Compound & System & Method & Remark & Closest Ni-Ir separation at the solute atom [Å] & Closest Ni-C separation at the solute atom [Å] & Closest Ni-Si separation at the solute atom [Å] & q$_{Bader}$ of the Ni solute [e] & Hirshfeld magnetic moment of the Ni solute [μB] & Volume of the Voronoi polyhedron around the Ni solute [Å3] \\
\hline
Ir(111)/Si-terminated 3C-SiC(111) coincidence interface containing Ni & most stable site, solute coverage 1 atom per 0.77 nm², 4:3 coincidence cell, 30° rotation, SiC strained 1.9% and 1.9% & r²SCAN & an idealized interface, with no sites tried inside the SiC & 2.62 & 2.92 & 3.01 & 0.33 & 0.10 & 14.6 \\